Simulation summary

crystal, symmetry, method, result
tetragonal Nb3Ru, P4/mmm, DFT-r2SCAN, Bader partial charge averaged over Nb sites 0.47 e; Bader partial charge averaged over Ru sites -1.41 e
monoclinic InSb2Se, P2_1/m, r2SCAN+rVV10, Bader partial charge averaged over In sites 0.84 e; Bader partial charge averaged over Sb sites -0.01 e; Bader partial charge averaged over Se sites -0.82 e